Within N12, monoclinic tantalum molybdenum carbide (Ta2Mo4C3) (Cm) is found to have a near-Fermi-level density of states (DOS, window half-width ≈ 0.2 eV) of 0.440 states/eV per atom.